DFT results

crystal; case; functional; remark; highest filled level relative to the polar Pca21 phase's (aligned at the anions) [eV]; lowest empty level relative to the polar Pca21 phase's (aligned at the anions) [eV]
nonpolar Pbcn phase of HfO2 with 6.25% cation-site V and 3.12% anion-site N substitution; relaxed lattice parameters and positions (zero stress), one Hf30V2O62N2 SQS, no configurational averaging; HSE06 on r²SCAN+rVV10 geometries; not checked against measurements; -0.16; 0.11
HfO2 in the antipolar Pbca structure with a cation-site Ti doping level of 9.38%; relaxed lattice parameters and positions (zero stress), one Hf29Ti3O64 SQS, no configurational averaging; HSE06 on r²SCAN+rVV10 geometries; not checked against measurements; -0.11; -0.11
scandium-doped HfO2, antipolar orthorhombic phase (Pbca), 12.5% of cation sites doped, 3.12% of oxygen sites vacant as compensation; relaxed lattice parameters and positions (zero stress), one Hf28Sc4O62 SQS, no configurational averaging; HSE06 on r²SCAN+rVV10 geometries; not checked against measurements; -0.10; -0.14
monoclinic P21/c Hf0.5Zr0.5O2 with 3.12% cation-site Zn doping and 1.56% of O sites vacant for charge compensation; relaxed lattice parameters and positions (zero stress), one Zr16Hf15ZnO63 SQS, no configurational averaging; HSE06 on r²SCAN+rVV10 geometries; not checked against measurements; -0.04; 0.19
monoclinic P21/c Hf0.5Zr0.5O2 with 12.5% of the cation sites substituted by V and 3.12% left vacant for charge compensation; relaxed lattice parameters and positions (zero stress), one Zr14Hf13V4O64 SQS, no configurational averaging; HSE06 on r²SCAN+rVV10 geometries; not checked against measurements; -0.12; 0.19
P21/c monoclinic HfO2 with cation-site Y (3.12%) and anion-site F (1.56%); relaxed lattice parameters and positions (zero stress), one Hf31YO63F SQS, no configurational averaging; HSE06 on r²SCAN+rVV10 geometries; not checked against measurements; 0.03; -0.34
monoclinic (P21/c) HfO2 with Be on 3.12% of the cation sites and compensating vacancies on 1.56% of the O sites; stress-free, one quasi-random Hf31BeO63 cell; HSE06 on r²SCAN+rVV10 geometries; not checked against measurements; 0.04; 0.03
tetragonal P42/nmc ZrO2 with La and Nb substituting 6.25% and 6.25% of the cations, respectively; relaxed lattice parameters and positions (zero stress), one Zr28La2Nb2O64 SQS, no configurational averaging; HSE06 on r²SCAN+rVV10 geometries; not checked against measurements; -0.14; 0.05
tetragonal (P42/nmc) ZrO2 with Ge on 3.12% of the cation sites and uncompensated vacancies on 1.56% of the O sites; stress-free, one quasi-random Zr31GeO63 cell; HSE06 on r²SCAN+rVV10 geometries; not checked against measurements; 0.21; 0.44
tetragonal (P42/nmc) HfO2 with Y on 12.5% of the cation sites and Ta on 12.5% of the cation sites; stress-free, one quasi-random Hf24Y4Ta4O64 cell; HSE06 on r²SCAN+rVV10 geometries; not checked against measurements; -0.07; 0.11
monoclinic P21/c HfO2 with 18.8% cation-site Lu doping and 4.69% of O sites vacant for charge compensation; relaxed lattice parameters and positions (zero stress), one Hf26Lu6O61 SQS, no configurational averaging; HSE06 on r²SCAN+rVV10 geometries; "not checked against measurements; the polar phase is strongly distorted; a more distorted form of the stress-free polar phase is lower"; 0.01; -0.41
HfO2, tetragonal, S.G. P42/nmc, N on 3.12% of anion sites, compensating O vacancies on 1.56% of O sites; Hf32O61N2 supercell, zero stress; HSE06 on r²SCAN+rVV10 geometries; "not checked against measurements; the tetragonal cell is distorted, and is tetragonal only on average"; 0.15; 0.75
monoclinic P21/c Hf0.5Zr0.5O2 with 18.8% cation-site Sc doping and 4.69% of O sites vacant for charge compensation; relaxed lattice parameters and positions (zero stress), one Hf13Zr13Sc6O61 SQS, no configurational averaging; HSE06 on r²SCAN+rVV10 geometries; "not checked against measurements; the polar phase is strongly distorted; a more distorted form of the stress-free polar phase is lower"; -0.07; -0.30
tetragonal (P42/nmc) ZrO2 with Y on 6.25% of the cation sites, Sc on 6.25% of the cation sites and compensating vacancies on 3.12% of the O sites; stress-free, one quasi-random Zr28Y2Sc2O62 cell; HSE06 on r²SCAN+rVV10 geometries; "not checked against measurements; a more distorted form of the stress-free polar phase is lower"; -0.15; 0.33
tetragonal Hf0.5Zr0.5O2 in P42/nmc with Y at 6.25% of the cation sites, compensating O vacancies at 1.56% and non-compensating O vacancies at 3.12% of the O sites; relaxed lattice parameters and positions (zero stress), one Hf15Zr15Y2O61 SQS, no configurational averaging; HSE06 on r²SCAN+rVV10 geometries; not checked against measurements; 0.47; 0.47
nonpolar Pbcn phase of HfO2 with 12.5% cation-site Y and 6.25% anion-site F substitution; relaxed lattice parameters and positions (zero stress), one Hf28Y4O60F4 SQS, no configurational averaging; HSE06 on r²SCAN+rVV10 geometries; not checked against measurements; -0.33; 0.30
Lu/Ta co-doped orthorhombic Pbcn Hf0.5Zr0.5O2 with 12.5% Lu and 12.5% Ta on the cation sites; relaxed lattice parameters and positions (zero stress), one Hf12Zr12Lu4Ta4O64 SQS, no configurational averaging; HSE06 on r²SCAN+rVV10 geometries; not checked against measurements; -0.34; 0.24
antipolar orthorhombic (Pbca) ZrO2 with Al on 6.25% of the cation sites and F on 3.12% of the anion sites; stress-free, one quasi-random Zr30Al2O62F2 cell; HSE06 on r²SCAN+rVV10 geometries; not checked against measurements; 0.08; -0.20
(La,Y):Hf0.5Zr0.5O2, tetragonal P42/nmc, 3.12% La plus 3.12% Y cation-site substitution with compensating vacancies on 1.56% of O sites; relaxed lattice parameters and positions (zero stress), one Hf15Zr15LaYO63 SQS, no configurational averaging; HSE06 on r²SCAN+rVV10 geometries; "not checked against measurements; the tetragonal cell is distorted, and is tetragonal only on average"; -0.05; 0.63
P21/c ZrO2 with 6.25% of the cations replaced by Sc and 6.25% by Ta; relaxed lattice parameters and positions (zero stress), one Zr28Sc2Ta2O64 SQS, no configurational averaging; HSE06 on r²SCAN+rVV10 geometries; not checked against measurements; 0.00; -0.18
nonpolar Pbcn phase of HfO2 with 6.25% cation-site Nb and 3.12% anion-site N substitution; relaxed lattice parameters and positions (zero stress), one Hf30Nb2O62N2 SQS, no configurational averaging; HSE06 on r²SCAN+rVV10 geometries; not checked against measurements; -0.12; 0.18
antipolar orthorhombic (Pbca) HfO2 with Si on 12.5% of the cation sites, with the dopants filling adjacent cation planes in turn, normal to the polar phase's a axis; Hf28Si4O64 supercell, zero stress; HSE06 on r²SCAN+rVV10 geometries; not checked against measurements; 0.09; -0.19
indium and tantalum co-doped ZrO2, antipolar orthorhombic phase (Pbca), at 12.5% and 12.5% of cation sites, respectively; relaxed lattice parameters and positions (zero stress), one Zr24In4Ta4O64 SQS, no configurational averaging; HSE06 on r²SCAN+rVV10 geometries; not checked against measurements; -0.03; -0.11
antipolar Pbca Hf0.5Zr0.5O2 co-doped with 3.12% Y and 3.12% Ga on the cation sublattice and charge-compensated by 1.56% vacancies on the O sublattice; relaxed lattice parameters and positions (zero stress), one Hf15Zr15YGaO63 SQS, no configurational averaging; HSE06 on r²SCAN+rVV10 geometries; not checked against measurements; -0.15; 0.08
Ce-doped orthorhombic Pbcn Hf0.5Zr0.5O2 with 6.25% of cation sites doped; relaxed lattice parameters and positions (zero stress), one Hf15Zr15Ce2O64 SQS, no configurational averaging; HSE06 on r²SCAN+rVV10 geometries; not checked against measurements; -0.30; -0.13
strontium-doped tetragonal HfO2 (space group P42/nmc) with Sr on 9.38% of its cation sites and compensating vacancies on 4.69% of its O sites; relaxed lattice parameters and positions (zero stress), one Hf29Sr3O61 SQS, no configurational averaging; HSE06 on r²SCAN+rVV10 geometries; "not checked against measurements; the polar phase is strongly distorted; the tetragonal cell is distorted, and is tetragonal only on average"; -0.21; 0.21
monoclinic P21/c HfO2 with 12.5% cation-site Nd doping and 3.12% of O sites vacant for charge compensation; relaxed lattice parameters and positions (zero stress), one Hf28Nd4O62 SQS, no configurational averaging; HSE06 on r²SCAN+rVV10 geometries; "not checked against measurements; the polar phase is strongly distorted; 4f levels left out"; -0.08; -0.37
(La,Gd):HfO2, tetragonal P42/nmc, 6.25% La plus 6.25% Gd cation-site substitution with compensating vacancies on 3.12% of O sites; relaxed lattice parameters and positions (zero stress), one Hf28La2Gd2O62 SQS, no configurational averaging; HSE06 on r²SCAN+rVV10 geometries; "not checked against measurements; the tetragonal cell is distorted, and is tetragonal only on average; 4f levels left out"; -0.13; 0.26
non-polar orthorhombic (Pbcn) Hf0.5Zr0.5O2 with Ga on 6.25% of the cation sites and Ta on 6.25% of the cation sites; stress-free, one quasi-random Hf14Zr14Ga2Ta2O64 cell; HSE06 on r²SCAN+rVV10 geometries; not checked against measurements; -0.32; 0.06
titanium-doped HfO2, monoclinic P21/c polymorph, 25% cation-site doping; relaxed lattice parameters and positions (zero stress), one Hf24Ti8O64 SQS, no configurational averaging; HSE06 on r²SCAN+rVV10 geometries; not checked against measurements; 0.06; 0.09
monoclinic P21/c HfO2 with 6.25% cation-site La doping and 1.56% of O sites vacant for charge compensation; relaxed lattice parameters and positions (zero stress), one Hf30La2O63 SQS, no configurational averaging; HSE06 on r²SCAN+rVV10 geometries; not checked against measurements; 0.00; 0.09
Hf0.5Zr0.5O2:Gd,F (antipolar Pbca, Gd = 6.25% of cations, F = 3.12% of anions); relaxed lattice parameters and positions (zero stress), one Hf15Zr15Gd2O62F2 SQS, no configurational averaging; HSE06 on r²SCAN+rVV10 geometries; "not checked against measurements; 4f levels left out"; -0.11; -0.16